crystal	symmetry	system	functional	calculated E_gap [eV]
BiSbS3	Cm	sheet, 2 layers	r²SCAN+rVV10	1.19